When a two-dimensional (2D) nanosheet of InSbS3 (C2/m) (1 layer) is calculated with DFT-LDA, the CBM depth below vacuum is 4.76 eV.